Computed values

## WScB<sub>3</sub> in Cmcm, #63
r2SCAN meta-GGA results
electrons per atom (filled shells, Sc 3d): 2.0
band centre from the Fermi level (filled shells, Sc 3d): -3.08 eV
electrons per atom (filled shells, W 5d): 4.8
band centre from the Fermi level (filled shells, W 5d): -3.76 eV
electrons per atom (filled shells, B 2p): 2.5
band centre from the Fermi level (filled shells, B 2p): -4.56 eV

## C<sub>12</sub>H<sub>10</sub>FN<sub>3</sub>O in P2<sub>1</sub>, #4
r2SCAN+rVV10 results
electrons per atom (filled shells, N 2p): 2.8
band centre from the valence band top (filled shells, N 2p): -6.44 eV
electrons per atom (filled shells, F 2p): 5.2
band centre from the valence band top (filled shells, F 2p): -6.62 eV

## Zn<sub>5</sub>Co in Cmmm, #65
r2SCAN meta-GGA results
electrons per atom (filled shells, Co 3d): 8.1
band centre from the Fermi level (filled shells, Co 3d): -1.96 eV
electrons per atom (filled shells, Zn 3d): 10
band centre from the Fermi level (filled shells, Zn 3d): -7.93 eV

## Sn<sub>3</sub>ZnPt<sub>4</sub>Y<sub>2</sub> in P-4m2, #115
r2SCAN meta-GGA results
electrons per atom (filled shells, Y 4d): 2.0
band centre from the Fermi level (filled shells, Y 4d): -2.44 eV
electrons per atom (filled shells, Pt 5d): 9.1
band centre from the Fermi level (filled shells, Pt 5d): -3.63 eV
electrons per atom (filled shells, Zn 3d): 10
band centre from the Fermi level (filled shells, Zn 3d): -7.30 eV

## PdMgSc<sub>2</sub> in P4/mmm, #123
r2SCAN meta-GGA results
electrons per atom (filled shells, Sc 3d): 1.9
band centre from the Fermi level (filled shells, Sc 3d): -1.52 eV
electrons per atom (filled shells, Pd 4d): 9.3
band centre from the Fermi level (filled shells, Pd 4d): -3.35 eV

## PbGa2O5 in Cmcm
r2SCAN meta-GGA results
electrons per atom (filled shells, Ga 4p): 0.7
band centre from the valence band top (filled shells, Ga 4p): -3.11 eV
electrons per atom (filled shells, O 2p): 4.9
band centre from the valence band top (filled shells, O 2p): -2.08 eV

## CrIn<sub>2</sub>F<sub>6</sub> in P-1, #2
r2SCAN+U results
electrons per atom (filled shells, F 2p): 5.6
band centre from the valence band top (filled shells, F 2p): -6.05 eV

## Zn<sub>2</sub>Au<sub>5</sub>Ag<sub>5</sub> in C2/m, #12
r2SCAN meta-GGA results
electrons per atom (filled shells, Ag 4d): 9.9
band centre from the Fermi level (filled shells, Ag 4d): -4.81 eV
electrons per atom (filled shells, Au 5d): 9.8
band centre from the Fermi level (filled shells, Au 5d): -4.57 eV
electrons per atom (filled shells, Zn 3d): 10
band centre from the Fermi level (filled shells, Zn 3d): -7.78 eV

## NiFe<sub>3</sub> in P4/mmm, #123
r2SCAN meta-GGA results
electrons per atom (filled shells, Fe 3d): 6.7
band centre from the Fermi level (filled shells, Fe 3d): -2.74 eV
electrons per atom (filled shells, Ni 3d): 8.8
band centre from the Fermi level (filled shells, Ni 3d): -2.37 eV

## TaMo5 in C2/m
r2SCAN meta-GGA results
electrons per atom (filled shells, Ta 5d): 3.9
band centre from the Fermi level (filled shells, Ta 5d): -2.60 eV
electrons per atom (filled shells, Mo 4d): 5.2
band centre from the Fermi level (filled shells, Mo 4d): -2.75 eV

## ordered BaPt<sub>3</sub>Sn<sub>0.5</sub>Ge<sub>0.5</sub> in C2/m, #12
r2SCAN meta-GGA results
electrons per atom (filled shells, Sn 5p): 2.9
band centre from the Fermi level (filled shells, Sn 5p): -3.66 eV
electrons per atom (filled shells, Ge 4s): 1.4
band centre from the Fermi level (filled shells, Ge 4s): -9.60 eV
electrons per atom (filled shells, Ge 4p): 3.0
band centre from the Fermi level (filled shells, Ge 4p): -4.01 eV

## VPb<sub>4</sub>Sb<sub>3</sub>O<sub>13</sub> in Cm, #8
r2SCAN+U results
electrons per atom (filled shells, Pb 6s): 1.8
band centre from the valence band top (filled shells, Pb 6s): -7.13 eV
electrons per atom (filled shells, Pb 6p): 1.0
band centre from the valence band top (filled shells, Pb 6p): -4.77 eV
electrons per atom (filled shells, V 3d): 3.0
band centre from the valence band top (filled shells, V 3d): -2.19 eV

## InPtRhHf in I-4m2, #119
r2SCAN meta-GGA results
electrons per atom (filled shells, In 5s): 1.1
band centre from the Fermi level (filled shells, In 5s): -7.12 eV
electrons per atom (filled shells, In 5p): 2.4
band centre from the Fermi level (filled shells, In 5p): -3.96 eV

## AlPtLa<sub>4</sub> in P2<sub>1</sub>/m, #11
r2SCAN meta-GGA results
electrons per atom (filled shells, La 5d): 2.3
band centre from the Fermi level (filled shells, La 5d): -1.58 eV
electrons per atom (filled shells, La 4f): 0.2
band centre from the Fermi level (filled shells, La 4f): -1.42 eV
electrons per atom (filled shells, Pt 5d): 8.9
band centre from the Fermi level (filled shells, Pt 5d): -3.48 eV

## LaRuSn2 in P21/m
r2SCAN meta-GGA results
electrons per atom (filled shells, La 5d): 2.1
band centre from the Fermi level (filled shells, La 5d): -2.23 eV
electrons per atom (filled shells, La 4f): 0.2
band centre from the Fermi level (filled shells, La 4f): -1.54 eV
electrons per atom (filled shells, Ru 4d): 7.6
band centre from the Fermi level (filled shells, Ru 4d): -2.15 eV

## MnW<sub>3</sub>Nb<sub>4</sub> in P4/mmm, #123
r2SCAN meta-GGA results
electrons per atom (filled shells, Nb 4d): 4.3
band centre from the Fermi level (filled shells, Nb 4d): -2.19 eV
electrons per atom (filled shells, W 5d): 4.9
band centre from the Fermi level (filled shells, W 5d): -2.07 eV
electrons per atom (filled shells, Mn 3d): 5.7
band centre from the Fermi level (filled shells, Mn 3d): -2.06 eV

## Al<sub>2</sub>RuHf<sub>6</sub> in P-62m, #189
r2SCAN meta-GGA results
electrons per atom (filled shells, Hf 5d): 3.0
band centre from the Fermi level (filled shells, Hf 5d): -1.73 eV
electrons per atom (filled shells, Ru 4d): 7.3
band centre from the Fermi level (filled shells, Ru 4d): -2.76 eV
electrons per atom (filled shells, Al 3p): 2.4
band centre from the Fermi level (filled shells, Al 3p): -2.34 eV

## In<sub>2</sub>ZnLa<sub>2</sub> in C2/m, #12
r2SCAN meta-GGA results
electrons per atom (filled shells, La 5d): 2.2
band centre from the Fermi level (filled shells, La 5d): -1.51 eV
electrons per atom (filled shells, La 4f): 0.1
band centre from the Fermi level (filled shells, La 4f): -0.94 eV
electrons per atom (filled shells, Zn 3d): 9.9
band centre from the Fermi level (filled shells, Zn 3d): -7.15 eV

## VTa<sub>2</sub>Ti<sub>2</sub>B<sub>6</sub> in Cmmm, #65
r2SCAN meta-GGA results
electrons per atom (filled shells, B 2p): 2.6
band centre from the Fermi level (filled shells, B 2p): -4.62 eV

## BaAu4Al8Si in I4/mmm
r2SCAN meta-GGA results
electrons per atom (filled shells, Si 3p): 3.4
band centre from the Fermi level (filled shells, Si 3p): -2.92 eV

## PdS in P4<sub>2</sub>/mmc, #131
r2SCAN meta-GGA results
electrons per atom (filled shells, Pd 4d): 8.9
band centre from the Fermi level (filled shells, Pd 4d): -2.63 eV
electrons per atom (filled shells, S 3p): 4.5
band centre from the Fermi level (filled shells, S 3p): -3.74 eV

## V<sub>3</sub>SCl<sub>7</sub> in Cm, #8
r2SCAN+U+rVV10 results
electrons per atom (filled shells, V 3d): 3.4
band centre from the valence band top (filled shells, V 3d): -1.99 eV
electrons per atom (filled shells, S 3p): 4.6
band centre from the valence band top (filled shells, S 3p): -2.01 eV
electrons per atom (filled shells, Cl 3p): 5.4
band centre from the valence band top (filled shells, Cl 3p): -3.08 eV

## Sr2PdCu2 in C2/c
r2SCAN meta-GGA results
electrons per atom (filled shells, Pd 4d): 9.6
band centre from the Fermi level (filled shells, Pd 4d): -2.86 eV
electrons per atom (filled shells, Cu 3d): 9.8
band centre from the Fermi level (filled shells, Cu 3d): -2.90 eV

## K<sub>3</sub>Ge<sub>2</sub>Nb<sub>3</sub>O<sub>13</sub> in P-62m, #189
r2SCAN meta-GGA results
electrons per atom (filled shells, Nb 4d): 2.5
band centre from the valence band top (filled shells, Nb 4d): -3.46 eV
electrons per atom (filled shells, O 2p): 5.0
band centre from the valence band top (filled shells, O 2p): -2.17 eV

## MnZn<sub>2</sub>AgS<sub>4</sub> in I-42m, #121
r2SCAN meta-GGA results
electrons per atom (filled shells, S 3p): 5.1
band centre from the Fermi level (filled shells, S 3p): -3.09 eV

## UHgK<sub>2</sub>I<sub>6</sub> in R3, #146
r2SCAN+U results
electrons per atom (filled shells, K 3p): 6.0
band centre from the valence band top (filled shells, K 3p): -13.45 eV
electrons per atom (filled shells, Hg 5d): 10
band centre from the valence band top (filled shells, Hg 5d): -4.44 eV
electrons per atom (filled shells, U 6d): 2.4
electrons per atom (filled shells, U 5f): 2.8

## ReK<sub>3</sub>ClF<sub>6</sub> in P4/mbm, #127
r2SCAN meta-GGA results
electrons per atom (filled shells, K 3p): 6.0
band centre from the valence band top (filled shells, K 3p): -12.82 eV
electrons per atom (filled shells, Re 5d): 4.4
band centre from the valence band top (filled shells, Re 5d): -3.45 eV
electrons per atom (filled shells, Cl 3p): 5.8
band centre from the valence band top (filled shells, Cl 3p): -2.35 eV

## MgCuGa in Pnma
r2SCAN meta-GGA results
electrons per atom (filled shells, Cu 3d): 9.8
band centre from the Fermi level (filled shells, Cu 3d): -3.61 eV
electrons per atom (filled shells, Ga 4s): 1.4
band centre from the Fermi level (filled shells, Ga 4s): -6.60 eV
electrons per atom (filled shells, Ga 4p): 3.0
band centre from the Fermi level (filled shells, Ga 4p): -3.22 eV

## Zr<sub>3</sub>InS<sub>6</sub> in P2<sub>1</sub>/m, #11
r2SCAN meta-GGA results
electrons per atom (filled shells, In 5s): 1.8
band centre from the Fermi level (filled shells, In 5s): -3.65 eV
electrons per atom (filled shells, In 5p): 1.0
electrons per atom (filled shells, Zr 4d): 2.7
electrons per atom (filled shells, S 3p): 4.6
band centre from the Fermi level (filled shells, S 3p): -4.15 eV

## HoTeI in Pmmn
r2SCAN+rVV10 results
electrons per atom (filled shells, Ho 5d): 1.9
electrons per atom (filled shells, Te 5s): 1.7
band centre from the valence band top (filled shells, Te 5s): -10.30 eV
electrons per atom (filled shells, Te 5p): 4.6
band centre from the valence band top (filled shells, Te 5p): -1.82 eV
electrons per atom (filled shells, I 5p): 5.3

## SnO(SeO3) in Ima2
r2SCAN meta-GGA results
electrons per atom (filled shells, Sn 5s): 0.6
band centre from the valence band top (filled shells, Sn 5s): -6.92 eV
electrons per atom (filled shells, Sn 5p): 0.9
band centre from the valence band top (filled shells, Sn 5p): -4.41 eV
electrons per atom (filled shells, Se 4p): 2.1
band centre from the valence band top (filled shells, Se 4p): -4.85 eV

## Li3Gd(BO3)2 in P21/c
r2SCAN meta-GGA results
electrons per atom (filled shells, Gd 5d): 1.2
band centre from the valence band top (filled shells, Gd 5d): -2.88 eV
electrons per atom (filled shells, Gd 4f): 7.1
band centre from the valence band top (filled shells, Gd 4f): -2.25 eV
electrons per atom (filled shells, B 2p): 1.0
band centre from the valence band top (filled shells, B 2p): -4.11 eV